DFT results

Ba3SrMg4 (P4/mmm), +1.5% uniaxial strain along [001] / PBEsol (remark: doubtful) / energy relative to the unstrained cell: 0.147 meV/atom
cubic SrVO3, +2.25% shear strain between [110] and [001] / PBEsol (remark: doubtful) / energy relative to the unstrained cell: 1.932 meV/atom / shear stress: 2.656 GPa
Ba2 La1 Nb1 O6 (C2/m), +3% uniaxial strain along [010] / PBEsol / energy relative to the unstrained cell: 5.644 meV/atom / uniaxial stress, positive in tension: 3.946 GPa
brownmillerite Sr2In2O5 (Ima2), -1.6% biaxial strain in the (100) plane / SevenNet-l3i5 (machine-learned potential) / energy relative to the unstrained cell: 3.866 meV/atom / mean in-plane stress, positive in tension: -2.414 GPa
Cu2 In1 Y2 (P4/mbm), +0.8% uniaxial strain along [110] / PET-MAD-S 1.6 (machine-learned potential) / energy relative to the unstrained cell: 0.285 meV/atom / uniaxial stress, positive in tension: 0.556 GPa
Ni1 S4 Zr2 (Cm), -1.5% uniaxial strain along [010] / PBEsol / energy relative to the unstrained cell: 2.083 meV/atom / uniaxial stress, positive in tension: -2.285 GPa
beta-Nb2C (P-31m), -3% uniaxial strain along [11-20], other dimensions held / PET-OMAD-S (machine-learned potential) / energy relative to the unstrained cell: 13.84 meV/atom / uniaxial stress, positive in tension: -10.90 GPa
Bi4 Cu3 La3 (I-43d), +2% uniaxial strain along [110] / PBEsol / energy relative to the unstrained cell: 3.411 meV/atom / uniaxial stress, positive in tension: 2.205 GPa
Co1 Ta2 (I4/mcm), -1.5% uniaxial strain along [110] / EAM (force field) / energy relative to the unstrained cell: 2.141 meV/atom / uniaxial stress, positive in tension: -2.845 GPa
Mg2YSbO6 (R3), +1.2% shear strain between [0001] and [1-100] / PBEsol / energy relative to the unstrained cell: 0.444 meV/atom / shear stress: 1.000 GPa
Ag1 Br6 Cs2 Cu1 (I4/mmm), +3% biaxial strain in the (001) plane / PBEsol / energy relative to the unstrained cell: 7.981 meV/atom / mean in-plane stress, positive in tension: 1.304 GPa
Ba2 Hf1 S1 Se1 Te2 (Immm), +0.8% biaxial strain in the (010) plane / CHGNet 0.3.0 (machine-learned potential) / energy relative to the unstrained cell: 0.609 meV/atom / mean in-plane stress, positive in tension: 0.351 GPa
Co1 Cs2 F1 S1 Se1 (Cm), +2% uniaxial strain along [11-20], other dimensions held / PBEsol / energy relative to the unstrained cell: 2.520 meV/atom / uniaxial stress, positive in tension: 1.768 GPa
In1 Ru4 Zr5 (P4/mmm), -1.2% uniaxial strain along [100] / r2SCAN / energy relative to the unstrained cell: 2.316 meV/atom / uniaxial stress, positive in tension: -3.102 GPa
Fe3Al (Fm-3m), -3.6% uniaxial strain along [111], other dimensions held / MEAM (force field) / energy relative to the unstrained cell: 15.57 meV/atom / uniaxial stress, positive in tension: -12.17 GPa
paramontroseite VO2 (Pnma), -2.4% biaxial strain in the (010) plane / MACE-MPA-0 (machine-learned potential) (remark: doubtful: it relaxed to a cell whose proportions differ from the given one's by over 8%) / energy relative to the unstrained cell: 8.598 meV/atom / mean in-plane stress, positive in tension: -5.016 GPa
Ag8 Cu1 (C2/m), +3% biaxial strain in the (100) plane / EAM (force field) / energy relative to the unstrained cell: 13.95 meV/atom / mean in-plane stress, positive in tension: 4.281 GPa
RhSnTe (P21/c), +3% biaxial strain in the (010) plane / r2SCAN / energy relative to the unstrained cell: 23.50 meV/atom / mean in-plane stress, positive in tension: 5.316 GPa
ordered RuAs1.5P0.5 (Pm), +2.4% biaxial strain in the (001) plane, other dimensions held / PBEsol / energy relative to the unstrained cell: 22.34 meV/atom / mean in-plane stress, positive in tension: 9.110 GPa
Ba1 Rh3 Zn2 (P6/mmm), -1.2% biaxial strain in the (0001) plane / r2SCAN+SOC / energy relative to the unstrained cell: 3.314 meV/atom / mean in-plane stress, positive in tension: -2.467 GPa
Rh, -1% biaxial strain in the (110) plane / GFN1-xTB (tight binding) / energy relative to the unstrained cell: 2.424 meV/atom / mean in-plane stress, positive in tension: -3.199 GPa
Co3Al4 (I4/mmm), +1.5% biaxial strain in the (001) plane / SevenNet-0 (machine-learned potential) / energy relative to the unstrained cell: 3.303 meV/atom / mean in-plane stress, positive in tension: 2.893 GPa
vacancy-ordered double perovskite Cs2TeBr6 (Fm-3m), +1.5% uniaxial strain along [001] / r2SCAN / energy relative to the unstrained cell: 0.299 meV/atom / uniaxial stress, positive in tension: 0.189 GPa
Ir2Ni2Ge3Si (Pm), -1.5% biaxial strain in the (010) plane / PET-MAD-S 1.6 (machine-learned potential) / energy relative to the unstrained cell: 5.400 meV/atom / mean in-plane stress, positive in tension: -3.852 GPa